Computed values

InGa3Al2N6 in C222
functional: GGA-PBEsol
compression modulus: 182 GPa

Fe10CoPd in C2/m, +1% uniaxial strain along [010]
functional: EAM (force field)
V/N: 11.9 A^3/atom

Ta4V5 in I4/mmm
functional: r²SCAN
C33: 273.2 GPa
C44: 30.93 GPa
polycrystalline Poisson's ratio ν (Hill average): 0.401
polycrystalline longitudinal elastic wave velocity vl: 4.620 km/s
polycrystalline shear wave velocity: 1.880 km/s
Debye temperature derived from elastic moduli: 254.4 K

Ti8LiPdZn2 in I4/mmm
functional: PET-OMAD-S (machine-learned potential)
C44: 75.36 GPa
polycrystalline Poisson's ratio ν (Hill average): 0.351
polycrystalline longitudinal elastic wave velocity vl: 5.276 km/s
polycrystalline shear wave velocity: 2.527 km/s
Debye temperature derived from elastic moduli: 338.2 K

B8P6SbAs in Amm2
functional: evGW0@PBEsol
calculated electronic band gap: 1.56 eV

Ba2CoNaN in P4/mmm
functional: r2SCAN+rVV10
enthalpy of formation: -0.15 eV per atom

LaScWO6 in P312
functional: PET-OMat-S (machine-learned potential)
compression modulus: 128 GPa

Mn2NiMoO6 in R3, at 8 GPa
functional: AM05
density of electronic states g(E) within roughly 0.2 eV on either side of the Fermi level: 0.513 states/eV per atom
spin polarization ratio near the Fermi energy: -40.39 %
maximum spin magnetic moment on a single atom: 3.864 μ_B

WCu4 in R-3m
functional: r²SCAN
density of electronic states g(E) within roughly 0.2 eV on either side of the Fermi level: 0.427 states/eV per atom
C11: 235.7 GPa
C12: 222.2 GPa
C13: 107.2 GPa
C33: 296.1 GPa
C44: 59.30 GPa

MgScRhPt in F-43m
functional: HSE
density of electronic states g(E) within roughly 0.2 eV on either side of the Fermi level: 0.338 states/eV per atom
Fermi velocity averaged over the Fermi surface: 4.373 10⁵ m/s
arithmetic mean of the Voigt and Reuss shear moduli: 43.02 GPa
Hill-averaged Young's modulus: 117.3 GPa
C11: 167.4 GPa
C12: 130.2 GPa

CaLa3Pt2Si2 in P1
functional: HSE
density of electronic states g(E) within roughly 0.4 eV on either side of the Fermi level: 0.569 states/eV per atom

Lu2ScAgO6 in P-1
functional: SevenNet-0 (machine-learned potential)
wavenumber of the lowest-lying optical phonon at the Brillouin zone centre (negative if imaginary): 92.21 cm^-1

Ca3Ga in P4/mmm
functional: GGA-PBEsol
wavenumber of the lowest-lying optical phonon at the Brillouin zone centre (negative if imaginary): 86.66 cm^-1

iron mononitride in F-43m, on the lattice of ZnN
functional: LDA
density of electronic states g(E) within roughly 0.2 eV on either side of the Fermi level: 0.956 states/eV per atom
Fermi velocity averaged over the Fermi surface: 2.801 10⁵ m/s
maximum spin magnetic moment on a single atom: 0.000 μ_B

LaCuO3 in Pm-3m
functional: GGA-PBEsol
cell length a: 3.821 angstrom
density ρ: 7.457 g/cc
mean nearest-neighbour distance: 2.069 angstrom

Pt4CoAl5 in P4/mmm, +1.5% shear strain between [001] and [100]
functional: v2-sregTM
magnetic moment: 0.08 μB per atom

ZnInSbTe in R3m, on the lattice of ZnInAsTe
functional: r²SCAN
calculated electronic band gap: 0.98 eV

Hf2InN in R-3m, -1% uniaxial strain along [11-20]
functional: MS1
density of electronic states g(E) within roughly 0.2 eV on either side of the Fermi level: 0.342 states/eV per atom

Au4Ni in I4/mmm
functional: EAM (force field)
V/N: 15.8 A^3/atom

Sc9Al3O2 in P-3m1, -1.2% uniaxial strain along [11-20]
functional: r²SCAN
remark: doubtful: the average over energy may be far from the value at the Fermi level itself, and can even change the other way
density of electronic states g(E) within roughly 0.4 eV on either side of the Fermi level: 0.845 states/eV per atom

InAl3SbAs3 in P3m1, +2% biaxial strain in the (0001) plane
functional: HSE
cell length a: 4.248 angstrom
lattice parameter c: 13.59 angstrom
density ρ: 4.241 g/cc
mean nearest-neighbour distance: 2.510 angstrom
smallest first-neighbour distance of indium: 2.623 angstrom
longest In–X distance (X = first-shell neighbor): 2.822 angstrom

YRu2AsP in I4mm
functional: r²SCAN
enthalpy of formation: -0.97 eV per atom

carbon disulfide in Cmce, at 0.5 GPa
functional: HSE06+D3
V/N: 26.7 A^3/atom

fluorite-type lead dioxide
functional: MACE-MPA-0 (machine-learned potential)
enthalpy of formation: -0.93 eV per atom
experiment: PbO2 (tetragonal, P42/mnm): formation enthalpy = -276.6 kJ/mol (293 K)

Ti3IrNi3Si5 in R3m
functional: MACE-MPA-0 (machine-learned potential)
C11: 185.4 GPa
C12: 111.3 GPa
C13: 114.6 GPa
C33: 168.3 GPa
C44: -36.90 GPa

C6H14O5 in C2, at 3 GPa
functional: r²SCAN
directionally averaged hole effective mass (harmonic mean): 1.974 m₀

manganese hexafluorotitanate in Fm-3m, -0.5% biaxial strain in the (111) plane
functional: GGA-PBEsol
magnetic moment: 0.62 μB per atom

ZrTaNbMoS8 in Cm
functional: optB88-vdW
density of electronic states g(E) within roughly 0.4 eV on either side of the Fermi level: 0.547 states/eV per atom

Ba3SrCu4O8 in Cm, +3% biaxial strain in the (010) plane
functional: optPBE-vdW
V/N: 17.1 A^3/atom

Al2Ge2O7 in C2/m, at 9 GPa
functional: MACE-MPA-0+D3(BJ) (machine-learned potential)
arithmetic mean of the Voigt and Reuss shear moduli: 83.75 GPa
Hill-averaged Young's modulus: 221.2 GPa
polycrystalline Poisson's ratio ν (Hill average): 0.321
polycrystalline longitudinal elastic wave velocity vl: 8.355 km/s
polycrystalline shear wave velocity: 4.294 km/s
Debye temperature derived from elastic moduli: 657.1 K

Sc4SiGeO10 in I-4m2, +1.5% shear strain between [110] and [001]
functional: r²SCAN
ΔE vs. the undeformed cell: 0.788 meV per atom
σ_shear: 1.319 GPa

GeBi2Te4 in I-4m2
functional: HSE
remark: doubtful: it includes the strain energy of another functional's geometry
enthalpy of formation: -0.06 eV per atom
experiment: GeBi2Te4 (R-3m): formation enthalpy = -149.8 kJ/mol (298 K, EMF)